DFT results

| crystal | symmetry | system | functional | remark | work function [eV] |
|---|---|---|---|---|---|
| rhombohedral Au2SbTe (11-20) surface | R-3m | 8.1 Å film | LDA | - | 4.8 |
| monoclinic IrSnTe4 (010) surface | C2/m | 4.1 Å film | r2SCAN | - | 4.5 |
| rhombohedral MgYRh4Sb2 (11-20) surface | R-3m | 4.4 Å film | PBEsol | - | 3.6 |
| Lu2Cu2In | P4/mbm | (100) surface, 7.2 Å film | r2SCAN+D3(BJ)-ATM | - | 3.4 |
| Fe2Ir5Ni2 | C2/m | (110) surface, 10.6 Å film | LDA | not the ground state | 5.3 |
| hexagonal Sc2Mn3Ge (10-10) surface | P63/mmc | 8.5 Å film | PBEsol | - | 3.7 |
| Nb | - | (001) film, about 14 Å thick, with Ta for the outermost Nb | HSE06 | - | 5.0 |
| monoclinic NbMo4SSe9 | Cm | free-standing 2D crystal, 1 layer | mTASK | doubtful | 5.4 |
| tetragonal Zr4AuIn3 (110) surface | P4/mmm | 6.6 Å film | r2SCAN+D3(BJ) | - | 3.9 |
| monoclinic Y5ZrN6 (010) surface | C2/m | 5.1 Å film | r2SCAN+SOC | - | 2.3 |
| Co8N | Fm-3m | (111) surface, 4.1 Å film | HISS | doubtful: this k-mesh is coarse for a metal | 4.6 |
| Y3Au2Zn | P4/mmm | (110) surface, 7.5 Å film | HSEsol | - | 3.5 |
| tetragonal NpOs2Si2 (100) surface | I4/mmm | 6.2 Å film | LDA | - | 4.6 |
| tetragonal Ta5Rh4Pd (101) surface | P4/mmm | 8.4 Å film | HSE06 | - | 4.0 |
| WCr2 | - | (001) slab, about 13 Å thick, with Mo for the outermost Cr | MS1 | - | 4.0 |
| tetragonal In2GeSTe2 (110) surface | I4mm | 5.9 Å film | SG4 | - | 4.0 |